DFT results

## Hf<sub>2</sub>RuNi (space group P4/mmm), (1 1 0) facet, slab thickness = 4.5 Å
WC results
remark: doubtful: it includes the strain energy of another functional's geometry
surface energy: 2.06 J/m²

## chalcopyrite MgSiN<sub>2</sub>, (1 1 0) facet, slab thickness = 6.5 Å
TPSS results
remark: doubtful: it includes the strain energy of another functional's geometry
surface energy: 2.09 J/m²

## SnGe<sub>2</sub>SeTe<sub>2</sub> (space group P3m1), (11-20) facet, slab thickness = 8.4 Å
PET-OMAD-S (machine-learned potential) results
surface energy: 0.30 J/m²

## B20 CoGe (space group P2<sub>1</sub>3), (0 0 1) facet, slab thickness = 6.9 Å
DFT-PBEsol results
surface energy: 1.60 J/m²

## cubic SrF<sub>2</sub> (space group Fm-3m), (1 1 1) facet, slab thickness = 6.8 Å
PET-OMat-S (machine-learned potential) results
surface energy: 0.35 J/m²
observed: surface energy 0.42 J/m² (single crystal, (111) face, cleavage)

## HfTiN<sub>2</sub> (space group P4/mmm), (1 1 0) facet, slab thickness = 6.6 Å
DFT-PBEsol results
surface energy: 1.59 J/m²

## Pb<sub>2</sub>TeS (space group P4/mmm), (1 1 0) facet, slab thickness = 6.3 Å
rev-vdW-DF2 results
remark: doubtful: it includes the strain energy of another functional's geometry
surface energy: 0.24 J/m²

## cubic SrCl<sub>2</sub>, (1 1 1) facet, slab thickness = 16.0 Å
r²SCAN+rVV10+SOC results
surface energy: 0.31 J/m²

## D022 TiAl<sub>3</sub>, (1 0 0) facet, slab thickness = 5.7 Å
DFT-PBE results
remark: doubtful: it includes the strain energy of another functional's geometry
surface energy: 1.79 J/m²

## Ga2BAs3 (space group P3m1), (11-20) surface, 3.9 Å film
DFT-r2SCAN results
surface energy: 0.44 J/m²

## fcc Rh, (1 1 1) facet, slab thickness = 8.9 Å
SevenNet-l3i5 (machine-learned potential) results
surface energy: 1.55 J/m²

## B20 NiSi (space group P213), (001) surface, 4.5 Å film
DFT (LDA) results
remark: doubtful: it includes the strain energy of another functional's geometry
surface energy: 1.27 J/m²

## TaCo<sub>2</sub>Ag (space group Fm-3m), (1 1 0) facet, slab thickness = 8.5 Å
EAM (force field) results
surface energy: 1.59 J/m²

## NaMnP (space group P4/nmm), (1 0 0) facet, slab thickness = 9.3 Å
DFT-PBE results
remark: doubtful: it includes the strain energy of another functional's geometry
surface energy: 0.94 J/m²

## guanajuatite (Bi<sub>2</sub>Se<sub>3</sub>), (0 0 1) facet, slab thickness = 17.1 Å
MACE-MPA-0 (machine-learned potential) results
surface energy: 0.20 J/m²

## SnGe<sub>2</sub>Se<sub>2</sub>Te (space group P3m1), (11-20) facet, slab thickness = 4.2 Å
MACE-MPA-0 (machine-learned potential) results
surface energy: 0.15 J/m²